At the r2SCAN level, Sc₈PdAu₂ in C2/m, No. 12 shows a ⟨V_Bader⟩(Sc) of 14.3 Å3, a ⟨V_Bader⟩(Pd) of 41.7 Å3 and a ⟨V_Bader⟩(Au) of 40.1 Å3.
According to r²SCAN+rVV10, Pb₂TcBr₈ in C2/m, No. 12 has a ⟨V_Bader⟩(Pb) of 25.7 Å3, a ⟨V_Bader⟩(Tc) of 14.0 Å3 and a ⟨V_Bader⟩(Br) of 36.9 Å3.
At the r2SCAN level, SrNiZnGa in R3m, No. 160 shows a ⟨V_Bader⟩(Sr) of 21.7 Å3, a ⟨V_Bader⟩(Ni) of 19.8 Å3, a ⟨V_Bader⟩(Zn) of 20.6 Å3 and a ⟨V_Bader⟩(Ga) of 21.8 Å3.
At the r²SCAN+rVV10 level, Ba₂AuBi₂ in C2/m, No. 12 shows a ⟨V_Bader⟩(Ba) of 29.9 Å3, a ⟨V_Bader⟩(Au) of 32.2 Å3 and a ⟨V_Bader⟩(Bi) of 44.0 Å3.
At the r²SCAN+rVV10 level, VSe4I in C2/c shows a ⟨V_Bader⟩(V) of 9.5 Å3, a ⟨V_Bader⟩(Se) of 28.4 Å3 and a ⟨V_Bader⟩(I) of 42.2 Å3.
At the r²SCAN+rVV10 level, C₁₀H₁₈O₂ in P2₁, No. 4 shows a ⟨V_Bader⟩(C) of 8.0 Å3, a ⟨V_Bader⟩(H) of 6.4 Å3 and a ⟨V_Bader⟩(O) of 16.6 Å3.
At the r2SCAN level, NiPtSn in P2₁/m, No. 11 shows a ⟨V_Bader⟩(Ni) of 11.7 Å3, a ⟨V_Bader⟩(Pt) of 19.9 Å3 and a ⟨V_Bader⟩(Sn) of 15.3 Å3.
According to r2SCAN, Nb₄Mo₃Cr in P4/mmm, No. 123 has a ⟨V_Bader⟩(Nb) of 15.3 Å3, a ⟨V_Bader⟩(Mo) of 18.1 Å3 and a ⟨V_Bader⟩(Cr) of 14.6 Å3.
According to r2SCAN, Zn₃V₂TeO₁₀ in P2₁/c, No. 14 has a ⟨V_Bader⟩(Zn) of 9.9 Å3, a ⟨V_Bader⟩(V) of 7.5 Å3, a ⟨V_Bader⟩(Te) of 17.4 Å3 and a ⟨V_Bader⟩(O) of 15.1 Å3.
According to r2SCAN, SrY₂CrN₄ in Cmcm, No. 63 has a ⟨V_Bader⟩(Sr) of 17.8 Å3, a ⟨V_Bader⟩(Y) of 13.1 Å3, a ⟨V_Bader⟩(Cr) of 8.8 Å3 and a ⟨V_Bader⟩(N) of 16.4 Å3.
At the r²SCAN+rVV10 level, CsCu₂I₂Br in P2₁/m, No. 11 shows a ⟨V_Bader⟩(Cs) of 39.2 Å3, a ⟨V_Bader⟩(Cu) of 14.9 Å3, a ⟨V_Bader⟩(I) of 46.0 Å3 and a ⟨V_Bader⟩(Br) of 31.4 Å3.
At the r2SCAN level, CaCd₂ in Imma, No. 74 shows a ⟨V_Bader⟩(Ca) of 16.0 Å3 and a ⟨V_Bader⟩(Cd) of 31.2 Å3.
At the r2SCAN level, Y2RhAs in Amm2 shows a ⟨V_Bader⟩(Y) of 15.7 Å3, a ⟨V_Bader⟩(Rh) of 28.4 Å3 and a ⟨V_Bader⟩(As) of 27.8 Å3.
At the r²SCAN+rVV10 level, LiScBr₄ in P2/m, No. 10 shows a ⟨V_Bader⟩(Li) of 3.8 Å3, a ⟨V_Bader⟩(Sc) of 10.3 Å3 and a ⟨V_Bader⟩(Br) of 36.2 Å3.
According to r²SCAN+U, Mn₂NbV₃O₁₂ in Pm, No. 6 has a ⟨V_Bader⟩(Mn) of 10.1 Å3, a ⟨V_Bader⟩(Nb) of 9.5 Å3, a ⟨V_Bader⟩(V) of 6.6 Å3 and a ⟨V_Bader⟩(O) of 13.3 Å3.
At the r2SCAN level, Sc2Cu4As5 in I4/mmm shows a ⟨V_Bader⟩(Sc) of 11.1 Å3, a ⟨V_Bader⟩(Cu) of 12.8 Å3 and a ⟨V_Bader⟩(As) of 21.5 Å3.